Computed values

## AlSb in F-43m, Ga on Al's site at the Al core of the 90° Shockley partial, Burgers vector 1/6⟨112⟩, line along ⟨110⟩, glide plane (111), core structure: glide set, with the double-period reconstruction, one defect per 17.5 Å of line
dielectric-dependent r2SCAN hybrid on r2SCAN geometries results
remark: the same calculation in r2SCAN missed its lab check in Si
segregation energy to the dislocation for charge state 0, sign chosen so that positive means attraction: 0.22 eV

## additional N atom in a-Ta₅₀C₂₅N₂₅, mean over cells
DFT (r2SCAN) results
remark: not checked against measurements; a cell of the glass isn't fully settled; the settled glass's own saddles weren't calculated, which makes the barrier unsure; leaves out a cell with no converged saddle; exchange with the host's own atoms wasn't searched, and may be easier; a learned potential made the glass
zero-point vibrational energy correction to the activation energy of permeation, with respect to N₂ gas: 0.00 eV

## manganese substituting for nickel at the Σ5 (310)[001] symmetric tilt grain boundary in fluorite NiSi₂, one solute atom per 0.92 nm²
DFT-PBEsol results
remark: not checked against measurements
solute binding energy at the most stable site relative to a substitutional site in bulk NiSi₂, negative if bound: 0.45 eV

## CH₃CHC* dissociation to CH₂CHC* and H* on Mo/Si-terminated t-MoSi₂(110)
harmonic transition-state theory on r2SCAN+rVV10//rev-vdW-DF2 results
remark: the same calculation in rev-vdW-DF2 missed its lab check on barriers
lg(k_fwd/s⁻¹) at 200 °C: 6.4
lg(k_fwd/s⁻¹) at 300 °C: 7.4
lg(k_fwd/s⁻¹) at 400 °C: 8.2
log10(k_rev/s⁻¹) at 300 °C, per site at unit coverages: 7.9

## a parallel bilayer of GaSe-type AlSe on HfSe2 sliding from AbC AbbA to AbC BccB stacking, sites lettered from the bottom, anions in capitals, strained to a common lattice
r2SCAN+rVV10 results
remark: not checked against measurements
in-plane lattice parameter a: 3.745 Å
equibiaxial strain in the HfSe₂ layer: -0.10 %
biaxial strain of the GaSe-type AlSe layer: 0.09 %
change in the electrostatic potential discontinuity, top-side minus bottom-side vacuum: -59.9 mV
half the magnitude of the change in 2D out-of-plane polarization on switching: 0.265 pC/m
interlayer binding energy (in AbC AbbA stacking): 15.88 meV/Å²

## bare Ni(111) substrate, ordered monolayer of the phosphonic acid C18H39O3P (R-PO(OH)2 → RPO3* + H2, R = octadecyl), 3.85 molecules per nm², 1 per cell
optB88-vdW on rev-vdW-DF2 geometries results
remark: not checked against measurements; uncertain by about 0.2 μB
adsorption-induced change in the spin magnetic moment of the ferromagnetic slab: 0.5 μB per molecule

## In migration along the Ti-terminated Rh(111)/TiN(111) coincidence interface, matched at 16:13 surface cells, rotated by 13.9°, TiN strained by -0.4% and -0.4%
RPBE results
remark: the same calculation in r2SCAN missed its lab check; an idealized interface; metastable, as the host can rebuild around the defect
segregation energy referenced to the solute's lowest-energy site in bulk Rh (negative values favor segregation): -0.27 eV

## adsorbed Ta monomer on compressively strained Mo(110) (1.5%, biaxial)
transition-state theory on PBEsol with r2SCAN+rVV10's prefactor results
remark: not checked against measurements
hopping rate per path in the easiest direction at 25 °C: 3200 s⁻¹
hopping rate per path in the easiest direction at 100 °C: 170000 s⁻¹
hopping rate per path in the easiest direction at 250 °C: 1.6e+07 s⁻¹
hopping rate per path in the easiest direction at 400 °C: 2.1e+08 s⁻¹

## Ti2AlN in P63/mmc, B trapped at a vacancy of Al, B next to 6 Al and 6 Ti, including the vacancy's formation, B taken from B2H6 with release of H2, removed Al referred to the pure element
RPBE on rescaled r2SCAN geometries results
remark: not checked against measurements
E_sol (no ZPE): 2.35 eV
solution energy E_sol with r²SCAN ZPE: 1.96 eV

## In-Ga-Zn oxide (amorphous, 4:1:1 metal atomic ratio), In atom (bonded to 5 O; to 6 O without the defect; 3.47 Å from the defect) at interstitial H (charge -1; as H on metal; nearest metals Zn at 1.7 Å, In at 1.9 Å, In at 3.1 Å, Zn at 3.2 Å and In at 3.2 Å)
HSE06 on r2SCAN geometries results
remark: such values missed their lab check, which had only other elements; a learned potential made the glass; usually not the lowest form at this charge
indium-115 quadrupolar coupling C_Q: 252 MHz

## tetragonal (P42/nmc) Hf0.5Zr0.5O2 with La on 6.25% of the cation sites and Cl on 3.12% of the anion sites, stress-free, one quasi-random Hf15Zr15La2O62Cl2 cell
r2SCAN+rVV10 results
remark: not checked against measurements; the tetragonal cell is distorted, and is tetragonal only on average
VRH bulk modulus: 194 GPa
isotropic aggregate shear modulus, (GV + GR)/2: 67 GPa

## a Ge vacancy near the interface of SiO2 on Si0.75Ge0.25(001) strained to Si, 4.7 Å into the Si0.75Ge0.25 from interface 2, at a site bonded to 1 Ge + 3 Si
TASK results
remark: one site in one model; one charge is only metastable; a nearby site is lower; a lower state of another sort isn't counted; the same calculation in HSE06 missed its lab check
ε(+1/0) − E_VBM, Si₀.₇₅Ge₀.₂₅: -0.24 eV

## previously adsorbate-free (110) face of GaAs loaded with 6.7 HCl per square nanometer, 1.35 nm² cell
r2SCAN+rVV10 results
remark: a rebuilt layer, which a real surface needn't reach; from a provisional projection
average H–As ICOHP of added H bonded to 1 As: -6.21 eV
mean ICOBI per H–As bond, added H with 1 As neighbors: 0.94

## gas-phase ion-pair formation e⁻ + BMe3(thf) → BMe2(thf)⁺ + CH3⁻ + e⁻, thf: tetrahydrofuran
PBE0-D3(BJ)//ωB97X-D3(BJ) results
remark: not checked against measurements
thermochemical threshold at 0 K: 8.04 eV

## inward diffusion of O at the Al/Ni-terminated NiAl(110) surface, the most weakly bound atom of an adsorbed layer of 5.7 O atoms/nm² (4 per cell), with the others left on the surface, from its most stable site on the surface to that up to 2.15 Å deep
rev-vdW-DF2 + harmonic transition-state theory results
remark: not checked against measurements; metastable, as a structure with another adatom moved lies lower; the saddle leads to a state with another adatom moved
log₁₀(k/s⁻¹) at 200 °C: -6.1
log₁₀(k/s⁻¹) at 300 °C: -2.8
log₁₀(k/s⁻¹) at 400 °C: -0.5

## La/Ta co-substituted Pca2₁ Hf₀.₅Zr₀.₅O₂ (La on 6.25% of cation sites, Ta on 6.25% of cation sites), (001) film at +2% biaxial strain, one quasi-random Hf14Zr14La2Ta2O64 cell, single domain, axis 1 the long one and 3 along the polarization as counted from fluorite
DFT (LDA) results
remark: not checked against measurements
out-of-plane d33,f of a substrate-clamped film: -7.24 pm/V

## SnCl₂ + PH₃ → Sn(PH₂)Cl + HCl (gas-phase protonolysis)
PBE0-D3(BJ)//ωB97X-D3(BJ) results
ΔHr(T = 298 K): 85.4 kJ/mol

## reaction Al(C2H5)3* → Al(C2H5)2* + C2H5* on Al-terminated γ-TiAl(110) precovered with 8.8 Cl per nm², 1.37 nm² cell
RPBE//rev-vdW-DF2 results
remark: the surface itself rearranges; counts from the reactant's rearranged layer; the top may be too high, as its layer is in a higher form than the reactant's; the search may have missed a lower arrangement of the layer; may include a further rebuilding of the surface; the layer is metastable; any barrier to entering the layer is left out
ETS relative to the gas-phase reactant: 1.01 eV

## oxygen vacancy near the interface between amorphous Al₂O₃ and SnO(001), 3.8 Å into the amorphous Al2O3 from interface 2, at a site bonded to 3 Al
TASK results
remark: one site in one model; shallow levels aren't counted
stable charge state q for EF anywhere in the SnO band gap: 0.00 e

## amorphous InGaZnO₄ with 6.9 OH/nm², band of the twist of SiH2 bonded to N and O (mixed with the C-C stretch of CH3 bonded to C; one mode per cell) at the reacting site before the step O-H* + O-SiH2(NHtBu)* → (O)2SiH2* + tBuNH2 (earlier: SiH2(NHtBu)2 binds at O-H and loses NHtBu as tBuNH2), 1.2 nm² cell
DFT-PBEsol results
remark: not checked against measurements; one small patch, and a learned potential made the glass; rough, from few k-points
infrared band strength per cell, summed over the two in-plane axes: 5.2 km/mol

## Al_5 on clean C54 TiSi₂(001), unreacted with the surface
RPBE results
remark: the same calculation in r2SCAN+rVV10 missed its lab check; the thin slab distorts; the surface is metastable, as it has a lower form
energy of the heaped or upright form relative to the flat-lying form: 1.05 eV

## fluorite calcium fluoride, hydrogen in an interstitial position, charge -1, Oh symmetry, local vibrational mode: the only one, 3-fold degenerate
DFT (r2SCAN) results
ν_harm: 959 cm-1
ω_harm (reduced displacement set for functional comparison): 967 cm-1
harmonic LVM frequency ω after D-for-H substitution at the defect: 697 cm-1

## the reaction Ru(cod)(CO)3* → Ru(cod)(CO)2* + CO* on Ru(0001) precovered with 7.5 NH per nm², 1.59 nm² cell, cod: 1,5-cyclooctadiene
harmonic transition-state theory on optB88-vdW//rev-vdW-DF2 results
remark: the same calculation in rev-vdW-DF2 missed its lab check on clean surfaces' barriers; it may split as it lands; the layer has a lower arrangement that the search missed; may be too fast, as any rise to the separated fragments isn't counted
lg(k_fwd/s⁻¹) at 200 °C: 12.5
lg(k_fwd/s⁻¹) at 300 °C: 12.5
lg(k_fwd/s⁻¹) at 400 °C: 12.6

## H-precovered (19.2 nm⁻²), Al-terminated θ-CuAl₂(001) with adsorbed HI, 1.46 nm² cell
rev-vdW-DF2 results
remark: the surface itself rearranges
adsorbate net charge from Bader charge analysis: 0.01 e
change in surface work function after adsorption: -0.12 eV
upper end of the adsorbate's harmonic vibrational spectrum: 2169 cm-1

## polar Pca2_1 ZrO₂(001) slab between the (111) faces of two aluminum electrodes shorted together, 8 cation planes thick, fcc Al strained to fit the film, abrupt single-domain model, polarization counted from cubic fluorite
RPBE on r2SCAN+rVV10 geometries results
remark: not checked against measurements; the electrode is strained by up to 6.5%
electric field across the film thickness (negative when opposing the polarisation): 1.3 MV/cm

## cubic OsAl in Pm3̄m, no. 221, rearranged defect that replaces one Al with N
DFT-PBEsol results
remark: not checked against measurements; may not be converged with the cell's size; may depend on the cell's size; probably only metastable against splitting into two defects
formation energy relative to that of off-center N on Al's site: 0.01 eV

## cubic carbon in Fd3̄m, no. 227, decohesion at a (111) layer of interstitial lithium atoms, 4.56 Li per nm² or 1 per 4 primitive cells of the plane, neutral cell, cut between atomic planes 1.54 Å apart
DFT (r2SCAN) results
maximum atomic moment m_max at a rigid cleavage opening of 0.45 Å: 0.32 μ_B
maximum atomic moment m_max at a rigid cleavage opening of 0.53 Å: 0.33 μ_B
maximum atomic moment m_max at a rigid cleavage opening of 0.65 Å: 0.33 μ_B
maximum atomic moment m_max at a rigid cleavage opening of 0.9 Å: 0.41 μ_B
maximum atomic moment m_max at a rigid cleavage opening of 1.4 Å: 0.48 μ_B
maximum atomic moment m_max at a rigid cleavage opening of 2.2 Å: 0.52 μ_B

## hafnon (hafnium silicate), fluorine-on-oxygen substitution next to a silicon-on-hafnium antisite, charge 0, spin 1/2, about C1 symmetry, nucleus: O with 2 Si at 1.67 to 1.75 Å and 1 Hf at 2.25 Å, 1.75 Å from the atom with the most spin
r2SCAN on HSE06 geometries results
nuclear quadrupole coupling constant of ¹⁷O: 4.28 MHz
site spin magnetisation (Voronoi-cell integration): 0.031 electrons

## α-aluminum oxide, carbon-on-oxygen substitution next to an yttrium-on-aluminum substitution, charge +1, spin 1/2, about C1 symmetry, nucleus: C with 1 O at 1.54 Å, 3 Al at 1.98 to 2.10 Å and 1 Y at 2.49 Å, part of the defect and with the most spin
PBEsol on HSE06 geometries results
remark: a lower, rearranged state exists
A_iso(¹³C): 58.6 MHz
dipolar ¹³C hyperfine coupling constant T (A∥ = a_iso + 2T): 65.2 MHz
site spin magnetisation (Voronoi-cell integration): 0.649 electrons

## the reaction AlH(CH3)2* → AlH(CH3)* + CH3* on Al/Sc-terminated Al3Sc(111) precovered with 8.6 Br per nm², 1.16 nm² cell
harmonic transition-state theory on optB88-vdW//rev-vdW-DF2 results
remark: the same calculation in rev-vdW-DF2 missed its lab check on clean surfaces' barriers; no saddle, and the path may rise further
lg(k_fwd/s⁻¹) at 200 °C: -3.8
lg(k_fwd/s⁻¹) at 300 °C: -0.5
lg(k_fwd/s⁻¹) at 400 °C: 1.8
log10(reaction probability per collision from the gas) at 300 °C, site blocking by the layer ignored: -11.2

## TiO₂(101) (anatase, clean surface), surface Ti atom (bonded to 5 O, and to I of the adsorbate; 0.8 Å below the adsorbate-free surface's top heavy atom; one of 2 alike) beside intact adsorbed SiH2I2, coverage 0.86 per nm²
r2SCAN ΔSCF on r2SCAN+rVV10 geometries results
remark: its lab check passed, but had no case like this; at best metastable, as a reacted form is lower; less sure for a transition metal in a compound
Ti 2p3/2 binding energy shift relative to the substrate peak: -0.15 eV
ΔBE_initial(Ti 2p3/2) vs. substrate peak: -0.32 eV
core-hole screening contribution to the Ti 2p3/2 BE shift relative to the substrate signal: 0.17 eV

## Cu2O in Pn-3m, Cl on O's site next to interstitial H, charge 0, C1 symmetry, local vibrational mode: the highest of 3, mainly a stretch of Cu-H
DFT (r2SCAN) results
remark: the structure may be metastable in r2SCAN; may depend on the cell's size and k-points
change in harmonic wavenumber upon deuteration at the defect's H site: -448.9 cm-1
ν(H)/ν(D) (harmonic, H → D at the defect): 1.404